Calculated properties

A complex of a N vacancy defect and O replacing N in wurtzite AlN (P63mc) (most favourable atomic arrangement for each defect charge) was studied in DD-r2SCAN (remark: not checked against measurements), where its min eig(Pij), elastic dipole tensor, q = -1, EF − E_VBM = 0 (positive for expansion) equals -2.0 eV, its middle of the three eigenvalues of the elastic dipole P, charge state q = -1, Fermi level pinned at the VBM, P > 0 for expansion equals 4.4 eV and its most positive principal value of the elastic dipole tensor for charge state -1, Fermi level pinned at the VBM (positive for an expansive defect) equals 4.9 eV.
Within hybrid DFT (HSE06), Si on Zr's site next to interstitial O in monoclinic ZrO2 (P21/c) (in its lowest form at each charge) (remark: not checked against measurements) is found to have a min eig(Pij), elastic dipole tensor, q = -2, EF − E_VBM = 0 (positive for expansion) of -14.2 eV, a middle of the three eigenvalues of the elastic dipole P, charge state q = -2, Fermi level pinned at the VBM, P > 0 for expansion of -6.8 eV and a most positive principal value of the elastic dipole tensor for charge state -2, Fermi level pinned at the VBM (positive for an expansive defect) of 9.2 eV.
A Rh interstitial in wurtzite GaN (most favourable atomic arrangement for each defect charge) was studied in DD-r2SCAN (remark: not checked against measurements), where its lowest principal elastic dipole moment at charge 0 (positive sign: defect expands the lattice) equals 23.5 eV, its intermediate eigenvalue of the elastic dipole tensor in charge state 0 (positive for lattice expansion) equals 25.2 eV and its highest principal component of the elastic dipole tensor, P_max (charge state 0, positive for expansion of the host) equals 28.6 eV.
Within DD-r2SCAN, N on Si's site in β-Si3N4 (P63/m) (in its lowest form at each charge) (remark: the supercell may bias an open shell's anisotropy; not checked against measurements) is found to have a lowest principal elastic dipole moment at charge 0 (positive sign: defect expands the lattice) of -17.6 eV, an intermediate eigenvalue of the elastic dipole tensor in charge state 0 (positive for lattice expansion) of -13.0 eV and a highest principal component of the elastic dipole tensor, P_max (charge state 0, positive for expansion of the host) of 2.7 eV.
Within DFT (r2SCAN), interstitial Fe in zinc-blende SiGe (F-43m) (an ordered alloy, in its lowest form at each charge) (remark: not checked against measurements) is found to have a min eig(Pij), elastic dipole tensor, q = +1, EF − E_VBM = 0 (positive for expansion) of 3.0 eV, a middle of the three eigenvalues of the elastic dipole P, charge state q = +1, Fermi level pinned at the VBM, P > 0 for expansion of 3.0 eV and a most positive principal value of the elastic dipole tensor for charge state +1, Fermi level pinned at the VBM (positive for an expansive defect) of 3.6 eV.
A complex of a H interstitial and N replacing As in zinc-blende AsGa (F-43m) (most favourable atomic arrangement for each defect charge) was studied in DFT (r2SCAN), where its lowest principal elastic dipole moment at charge 0 (positive sign: defect expands the lattice) equals -9.4 eV, its intermediate eigenvalue of the elastic dipole tensor in charge state 0 (positive for lattice expansion) equals -9.4 eV and its highest principal component of the elastic dipole tensor, P_max (charge state 0, positive for expansion of the host) equals 4.1 eV.
Within hybrid DFT (HSE06), Sb replacing Al in alpha-Al2O3 (most favourable atomic arrangement for each defect charge) (remark: the supercell may bias an open shell's anisotropy; not checked against measurements) is found to have a min eig(Pij), elastic dipole tensor, q = -1, EF − E_VBM = 0 (positive for expansion) of 16.1 eV, a middle of the three eigenvalues of the elastic dipole P, charge state q = -1, Fermi level pinned at the VBM, P > 0 for expansion of 36.5 eV and a most positive principal value of the elastic dipole tensor for charge state -1, Fermi level pinned at the VBM (positive for an expansive defect) of 36.5 eV.
Within hybrid DFT (HSE06), interstitial F in InGaZnO4 (P2/m) (with its cations ordered, in its lowest form at each charge) (remark: not checked against measurements) is found to have a min eig(Pij), elastic dipole tensor, q = -1, EF − E_VBM = 0 (positive for expansion) of 2.5 eV, a middle of the three eigenvalues of the elastic dipole P, charge state q = -1, Fermi level pinned at the VBM, P > 0 for expansion of 9.8 eV and a most positive principal value of the elastic dipole tensor for charge state -1, Fermi level pinned at the VBM (positive for an expansive defect) of 13.4 eV.
Nb on Ga's site in beta-Ga2O3 (C2/m) (in its lowest form at each charge) was studied in hybrid DFT (HSE06) (remark: not checked against measurements), where its min eig(Pij), elastic dipole tensor, q = +2, EF − E_VBM = 0 (positive for expansion) equals 4.5 eV, its middle of the three eigenvalues of the elastic dipole P, charge state q = +2, Fermi level pinned at the VBM, P > 0 for expansion equals 8.0 eV and its most positive principal value of the elastic dipole tensor for charge state +2, Fermi level pinned at the VBM (positive for an expansive defect) equals 8.2 eV.
Fe replacing Hf in baddeleyite-type HfO2 (most favourable atomic arrangement for each defect charge) was studied in hybrid DFT (HSE06) (remark: the supercell may bias an open shell's anisotropy; not checked against measurements), where its min eig(Pij), elastic dipole tensor, q = -2, EF − E_VBM = 0 (positive for expansion) equals -0.1 eV, its middle of the three eigenvalues of the elastic dipole P, charge state q = -2, Fermi level pinned at the VBM, P > 0 for expansion equals 0.5 eV and its most positive principal value of the elastic dipole tensor for charge state -2, Fermi level pinned at the VBM (positive for an expansive defect) equals 9.1 eV.
A complex of a substitutional Si atom and a substitutional N atom in diamond (C) (most favourable atomic arrangement for each defect charge) was studied in DD-r2SCAN, where its lowest principal elastic dipole moment at charge 0 (positive sign: defect expands the lattice) equals 20.1 eV, its intermediate eigenvalue of the elastic dipole tensor in charge state 0 (positive for lattice expansion) equals 23.5 eV and its highest principal component of the elastic dipole tensor, P_max (charge state 0, positive for expansion of the host) equals 46.3 eV.
A complex of an O vacancy defect and Al replacing Zr in HfO4Zr (Pc) (chemically ordered alloy, most stable configuration at every charge state) was studied in DD-r2SCAN (remark: the supercell may bias an open shell's anisotropy; not checked against measurements), where its lowest principal elastic dipole moment at charge 0 (positive sign: defect expands the lattice) equals -18.5 eV, its intermediate eigenvalue of the elastic dipole tensor in charge state 0 (positive for lattice expansion) equals -11.8 eV and its highest principal component of the elastic dipole tensor, P_max (charge state 0, positive for expansion of the host) equals -1.9 eV.
Within hybrid DFT (HSE06), a complex of O replacing C and a C-on-Si antisite in beta-CSi (most favourable atomic arrangement for each defect charge) (remark: not checked against measurements) is found to have a min eig(Pij), elastic dipole tensor, q = +1, EF − E_VBM = 0 (positive for expansion) of -21.4 eV, a middle of the three eigenvalues of the elastic dipole P, charge state q = +1, Fermi level pinned at the VBM, P > 0 for expansion of -21.4 eV and a most positive principal value of the elastic dipole tensor for charge state +1, Fermi level pinned at the VBM (positive for an expansive defect) of 6.8 eV.
A substitutional Ni atom in Si-I (most favourable atomic arrangement for each defect charge) was studied in DFT (r2SCAN), where its min eig(Pij), elastic dipole tensor, q = +1, EF − E_VBM = 0 (positive for expansion) equals -7.0 eV, its middle of the three eigenvalues of the elastic dipole P, charge state q = +1, Fermi level pinned at the VBM, P > 0 for expansion equals -6.2 eV and its most positive principal value of the elastic dipole tensor for charge state +1, Fermi level pinned at the VBM (positive for an expansive defect) equals 1.2 eV.
A complex of a H interstitial and a Ge vacancy defect in quartz-type GeO2 (most favourable atomic arrangement for each defect charge) was studied in hybrid DFT (HSE06) (remark: not checked against measurements), where its min eig(Pij), elastic dipole tensor, q = -1, EF − E_VBM = 0 (positive for expansion) equals -11.3 eV, its middle of the three eigenvalues of the elastic dipole P, charge state q = -1, Fermi level pinned at the VBM, P > 0 for expansion equals -1.6 eV and its most positive principal value of the elastic dipole tensor for charge state -1, Fermi level pinned at the VBM (positive for an expansive defect) equals 6.7 eV.
A complex of a N vacancy defect and O replacing N in c-BN (most favourable atomic arrangement for each defect charge) was studied in DFT (r2SCAN) (remark: not checked against measurements), where its lowest principal elastic dipole moment at charge 0 (positive sign: defect expands the lattice) equals -22.1 eV, its intermediate eigenvalue of the elastic dipole tensor in charge state 0 (positive for lattice expansion) equals -6.8 eV and its highest principal component of the elastic dipole tensor, P_max (charge state 0, positive for expansion of the host) equals 23.1 eV.
A complex of a Cu interstitial and N replacing O in α-quartz O2Si (most favourable atomic arrangement for each defect charge) was studied in DFT (r2SCAN) (remark: the supercell may bias an open shell's anisotropy; not checked against measurements), where its min eig(Pij), elastic dipole tensor, q = +1, EF − E_VBM = 0 (positive for expansion) equals 0.6 eV, its middle of the three eigenvalues of the elastic dipole P, charge state q = +1, Fermi level pinned at the VBM, P > 0 for expansion equals 3.8 eV and its most positive principal value of the elastic dipole tensor for charge state +1, Fermi level pinned at the VBM (positive for an expansive defect) equals 5.3 eV.
Re replacing Co in B20 CoSi was studied in DFT (r2SCAN) (remark: not checked against measurements), where its lowest eigenvalue of the elastic dipole tensor (positive for lattice expansion) equals 14.3 eV, its middle principal value of the elastic dipole tensor Pij (positive = expands the crystal) equals 14.3 eV and its largest eigenvalue of the defect force-dipole tensor (positive when the defect expands the lattice) equals 15.5 eV.
Mn replacing Al in L12 Al3Sc was studied in DFT (r2SCAN) (remark: not checked against measurements), where its lowest eigenvalue of the elastic dipole tensor (positive for lattice expansion) equals 0.4 eV, its middle principal value of the elastic dipole tensor Pij (positive = expands the crystal) equals 0.6 eV and its largest eigenvalue of the defect force-dipole tensor (positive when the defect expands the lattice) equals 0.6 eV.
Hf replacing Ni in orthorhombic NiSi (Pnma) was studied in DFT (PBEsol) (remark: not checked against measurements), where its lowest eigenvalue of the elastic dipole tensor (positive for lattice expansion) equals 15.2 eV, its middle principal value of the elastic dipole tensor Pij (positive = expands the crystal) equals 16.7 eV and its largest eigenvalue of the defect force-dipole tensor (positive when the defect expands the lattice) equals 17.8 eV.
Within DFT (r2SCAN), interstitial W in HfSiO4 (I41/amd) (in the lowest form on its migration path) (remark: the supercell may bias an open shell's anisotropy; not checked against measurements) is found to have a min eig(Pij), elastic dipole tensor, q = +2, EF − E_VBM = 0 (positive for expansion) of 14.1 eV, a middle of the three eigenvalues of the elastic dipole P, charge state q = +2, Fermi level pinned at the VBM, P > 0 for expansion of 14.8 eV and a most positive principal value of the elastic dipole tensor for charge state +2, Fermi level pinned at the VBM (positive for an expansive defect) of 27.9 eV.
Within DFT (r2SCAN), a Ge-vacancy complex in hcp Ru (lowest-energy state along the hop path) (remark: a rival form or path lies close; the same calculation in PBEsol missed its lab check) is found to have a lowest eigenvalue of the elastic dipole tensor (positive for lattice expansion) of -8.4 eV, a middle principal value of the elastic dipole tensor Pij (positive = expands the crystal) of -7.4 eV and a largest eigenvalue of the defect force-dipole tensor (positive when the defect expands the lattice) of -3.9 eV.
Sn replacing Y in bixbyite O3Y2 (most favourable atomic arrangement for each defect charge) was studied in hybrid DFT (HSE06) (remark: not checked against measurements), where its min eig(Pij), elastic dipole tensor, q = +1, EF − E_VBM = 0 (positive for expansion) equals -8.3 eV, its middle of the three eigenvalues of the elastic dipole P, charge state q = +1, Fermi level pinned at the VBM, P > 0 for expansion equals -8.3 eV and its most positive principal value of the elastic dipole tensor for charge state +1, Fermi level pinned at the VBM (positive for an expansive defect) equals -5.9 eV.
Within DFT (PBEsol), a Ru-vacancy complex in face-centered cubic Ag (lowest-energy state along the hop path) (remark: a rival form or path lies close; this method missed its lab check) is found to have a lowest eigenvalue of the elastic dipole tensor (positive for lattice expansion) of -6.7 eV, a middle principal value of the elastic dipole tensor Pij (positive = expands the crystal) of -6.6 eV and a largest eigenvalue of the defect force-dipole tensor (positive when the defect expands the lattice) of -6.6 eV.